In2Ga2AsSb3 (space group P4mm) by PET-OMAD-S (machine-learned potential) (remark: without LO-TO splitting) -> highest zone-center phonon frequency 182 cm⁻¹
Rb2HfClBr5 (space group I4mm) by HSE06 -> calculated band gap 4.42 eV